Simulation summary

crystal & space group & case & method & remark & result \\
\hline
HfP$_2$S$_6$ & Fdd2 & Ge at the P position, 1 out of 8 & r²SCAN & - & lattice constant a 8.002 Å; lattice constant b 11.56 Å; c 21.79 Å; average distance from the impurity site to the 4 nearest atoms 2.243 Å; change in average atomic volume 0.975 % \\
rhodochrosite (manganese carbonate) & - & neutral Mn vacancy defect, supercell of 40 atoms & LDA+U & - & M$_{tot}$ per cell 3 Bohr magnetons; maximum local spin moment 4.516 Bohr magnetons \\
NiPt$_7$ & Fm-3m & - & LDA+U & doubtful: the cells may be in different spin or electronic states, so their differences needn't come from the stated change & density of states within about 0.4 eV of the Fermi energy 1.287 states/eV per atom; spin polarization near E$_F$ -24.55 %; maximum local spin moment 1.077 Bohr magnetons \\
Bi$_4$Sc$_5$Se & - & (001)-oriented slab, thickness t ≈ 15 Å (ordered-cell indices) & GGA-PBEsol & - & lattice constant a 4.135 Å; average nearest-neighbor distance 2.825 Å; vertical distance between the top and bottom atoms 11.86 Å \\
Ir$_2$Cr & P-62m & - & GGA-PBEsol & - & B$_0$ 352 GPa \\
Pb$_6$S$_5$Te & C2/m & neutral S vacancy defect (site 2 of 3), 36-atom cell, chemical potentials of the pure elements & r²SCAN & - & E$_{form}$ 2.55 eV \\
Ag$_{14}$NiCo & Cmmm & - & GGA-PBEsol & - & theoretical density 10.63 g cm⁻³; average nearest-neighbor distance 2.779 Å; lattice constant a 5.679 Å; lattice constant b 15.76 Å; c 5.684 Å; mean nearest-neighbour (NN) distance of nickel for a coordination number of 12 2.785 Å \\
TlLiKSb & R3m & - & DFT-LDA & - & theoretical minimum direct band gap 0.925 eV \\